AlN, silver substituting for aluminum (AgAl), q = -2; DFT (r2SCAN); Ag off-centering distance d_off: 0.14 Å